Calculated properties

GGA-PBE predicts that aluminum orthophosphate (space group No. 4) (+3% (010) biaxial strain, out-of-plane dimension fixed) has a mean nearest-neighbour distance of 1.572 Å, a shortest Al–neighbor distance in the first coordination shell of 1.744 Å and a distance from Al to its farthest first-shell neighbor of 1.759 Å.

r2SCAN+D3(BJ) predicts that Bi5Sb3Se12 (space group Pm) (+3.6% shear strain between [100] and [010]) has a mean nearest-neighbour distance of 2.722 Å, a shortest Se–neighbor distance in the first coordination shell of 2.613 Å and a distance from Se to its farthest first-shell neighbor of 3.272 Å.

GGA-PBE gives Ba2 Mn1 Re1 Sb4 (space group No. 119) (+1.5% strain along [110], no Poisson relaxation) a mean nearest-neighbour distance of 3.005 Å, a shortest Re–neighbor distance in the first coordination shell of 2.696 Å and a distance from Re to its farthest first-shell neighbor of 2.696 Å.

r²SCAN gives Au1 In2 Sb3 (space group No. 164) (same cell size and shape as In₂GaSb₃) a mean nearest-neighbour distance of 2.906 Å and a mean distance d_avg of the 6 nearest atoms from the Au site of 2.818 Å.

GGA-PBE predicts that BaCdOS (space group R3m) (on the lattice of BaSrOS) has a mean nearest-neighbour distance of 2.582 Å and a mean distance d_avg of the 6 nearest atoms from the Cd site of 2.858 Å.

r²SCAN predicts that a sheet of Hf4ZrSe10 (+1.2% biaxial strain in its plane) has a mean nearest-neighbour distance of 2.680 Å, a thickness between the outermost atoms of 3.075 Å, a shortest Hf–neighbor distance in the first coordination shell of 2.677 Å and a distance from Hf to its farthest first-shell neighbor of 2.683 Å.

LDA predicts that Cd2 S1 Se1 (space group No. 31) (sheared by +3.6% between the [100] and [010] axes) has a mean nearest-neighbour distance of 2.513 Å, a shortest Se–neighbor distance in the first coordination shell of 2.576 Å and a distance from Se to its farthest first-shell neighbor of 2.599 Å.

GGA-PBEsol gives O3-NaVS₂ (same cell size and shape as NaCrS₂) a mean nearest-neighbour distance of 2.516 Å and a mean distance d_avg of the 6 nearest atoms from the V site of 2.426 Å.

GGA-PBE gives Ag2 Ge1 Zn1 (space group No. 225) (same cell size and shape as LiAg₂Ge) a mean nearest-neighbour distance of 2.786 Å and a mean distance d_avg of the 8 nearest atoms from the Zn site of 2.786 Å.

GGA-PBEsol predicts that C5 Hf4 W1 (space group No. 166) (+2.4% strain along [0001], no Poisson relaxation) has a mean nearest-neighbour distance of 2.275 Å, a shortest C–neighbor distance in the first coordination shell of 2.224 Å and a distance from C to its farthest first-shell neighbor of 2.322 Å.

GGA-PBE gives Ge1 N4 Si2 (space group No. 9) (-3% (001) biaxial strain, out-of-plane dimension fixed) a mean nearest-neighbour distance of 1.731 Å, a shortest Ge–neighbor distance in the first coordination shell of 1.800 Å and a distance from Ge to its farthest first-shell neighbor of 1.824 Å.

GGA-PBE gives Hg2 Te3 Zn1 (space group No. 44) (-2.25% strain along [100], no Poisson relaxation) a mean nearest-neighbour distance of 2.729 Å, a shortest Te–neighbor distance in the first coordination shell of 2.664 Å and a distance from Te to its farthest first-shell neighbor of 2.859 Å.

GGA-PBEsol gives Cd2 Pt1 (space group No. 225) (same cell size and shape as PtGa₂) a mean nearest-neighbour distance of 2.564 Å and a mean distance d_avg of the 4 nearest atoms from the Cd site of 2.564 Å.

GGA-PBE predicts that Br1 Co2 N1 (space group No. 156) (same cell size and shape as Co₂NCl) (remark: doubtful) has a mean nearest-neighbour distance of 1.950 Å and a mean distance d_avg of the 4 nearest atoms from the Br site of 2.446 Å.

GGA-PBE gives Sc3InN4 (space group C2/m) (+1.6% biaxial strain in the (100) plane, other dimensions held) a mean nearest-neighbour distance of 2.265 Å, a shortest In–neighbor distance in the first coordination shell of 2.362 Å and a distance from In to its farthest first-shell neighbor of 2.375 Å.

GGA-PBEsol predicts that pre-perovskite lead titanium oxide (space group No. 87) (+2.25% (001) biaxial strain, out-of-plane dimension fixed) has a mean nearest-neighbour distance of 1.920 Å, a shortest Ti–neighbor distance in the first coordination shell of 1.777 Å and a distance from Ti to its farthest first-shell neighbor of 1.954 Å.

GGA-PBEsol gives a freestanding sheet of Mo1 Se4 W1 (both in-plane lattice constants changed by +2%) a mean nearest-neighbour distance of 2.531 Å, a thickness between the outermost atoms of 3.291 Å, a shortest W–neighbor distance in the first coordination shell of 2.529 Å and a distance from W to its farthest first-shell neighbor of 2.534 Å.

GGA-PBE predicts that Al1 As1 Ga1 N1 (space group No. 156) (sheared by +1.5% between the [0001] and [1-100] axes) has a mean nearest-neighbour distance of 2.076 Å, a shortest As–neighbor distance in the first coordination shell of 2.369 Å and a distance from As to its farthest first-shell neighbor of 2.474 Å.

GGA-PBEsol gives Ag1 Mo1 (space group No. 65) (+2% strain along [001], no Poisson relaxation) a mean nearest-neighbour distance of 2.639 Å, a shortest Ag–neighbor distance in the first coordination shell of 2.639 Å and a distance from Ag to its farthest first-shell neighbor of 2.963 Å.

r²SCAN predicts that Mo1 N2 Nb1 (space group No. 156) (sheared by +2.25% between the [1-100] and [0001] axes) has a mean nearest-neighbour distance of 2.165 Å, a shortest Nb–neighbor distance in the first coordination shell of 2.180 Å and a distance from Nb to its farthest first-shell neighbor of 2.293 Å.

GGA-PBEsol gives N4 Ta1 V3 (space group No. 25) (same cell size and shape as TaNb₃N₄) a mean nearest-neighbour distance of 2.199 Å and a mean distance d_avg of the 6 nearest atoms from the V site of 2.208 Å.

PBE+D3(BJ) gives 1T-SnSe2 (space group P-3m1) (+6.75% shear strain between [11-20] and [1-100]) a mean nearest-neighbour distance of 2.686 Å, a shortest Sn–neighbor distance in the first coordination shell of 2.686 Å and a distance from Sn to its farthest first-shell neighbor of 2.771 Å.

GGA-PBE gives Co3 Mn3 S8 (space group No. 166) (+2.4% (0001) biaxial strain, out-of-plane dimension fixed) a mean nearest-neighbour distance of 2.240 Å, a shortest Mn–neighbor distance in the first coordination shell of 2.381 Å and a distance from Mn to its farthest first-shell neighbor of 2.388 Å.

GGA-PBE gives D03 Fe3Ga (space group Fm-3m) (on the lattice of Fe3Si) a mean nearest-neighbour distance of 2.426 Å and a mean distance d_avg of the 8 nearest atoms from the Ga site of 2.426 Å.

r²SCAN gives Ge1 O4 Pb1 Rb2 (space group No. 5) (same cell size and shape as Cs₂PbGeO₄) a mean nearest-neighbour distance of 2.156 Å and a mean distance d_avg of the 4 nearest atoms from the Rb site of 3.050 Å.

PBE+D3(BJ) gives Mo1 Se4 Te4 W3 (space group No. 25) (+2% strain along [001], no Poisson relaxation) a mean nearest-neighbour distance of 2.603 Å, a shortest Mo–neighbor distance in the first coordination shell of 2.549 Å and a distance from Mo to its farthest first-shell neighbor of 2.732 Å.

GGA-PBEsol predicts that a sheet of HfZrTiSe6 (-0.75% biaxial strain in its plane) has a mean nearest-neighbour distance of 2.585 Å, a thickness between the outermost atoms of 3.160 Å, a shortest Se–neighbor distance in the first coordination shell of 2.566 Å and a distance from Se to its farthest first-shell neighbor of 2.658 Å.

r²SCAN predicts that Hf1 O8 Si2 Zr1 (space group No. 47) (same cell size and shape as HfTiSi₂O₈) has a mean nearest-neighbour distance of 1.844 Å and a mean distance d_avg of the 6 nearest atoms from the Zr site of 1.978 Å.

GGA-PBEsol gives CoAl4 (space group Ccce) (on the lattice of PdAl4) a mean nearest-neighbour distance of 2.429 Å and a mean distance d_avg of the 8 nearest atoms from the Co site of 2.431 Å.

GGA-PBEsol gives Ge1 O4 Si1 (space group No. 4) (biaxial ε_∥ = +1.5%, (001) plane) (remark: doubtful) a mean nearest-neighbour distance of 1.678 Å, a shortest Ge–neighbor distance in the first coordination shell of 1.759 Å and a distance from Ge to its farthest first-shell neighbor of 1.772 Å.

r²SCAN gives Ge1 Pd6 Si2 (space group No. 174) (+2% strain along [0001], no Poisson relaxation) a mean nearest-neighbour distance of 2.490 Å, a shortest Pd–neighbor distance in the first coordination shell of 2.437 Å and a distance from Pd to its farthest first-shell neighbor of 2.961 Å.

GGA-PBEsol gives δ2-molybdenum mononitride (+1% strain along [0001], no Poisson relaxation) a mean nearest-neighbour distance of 2.164 Å, a shortest N–neighbor distance in the first coordination shell of 2.164 Å and a distance from N to its farthest first-shell neighbor of 2.164 Å.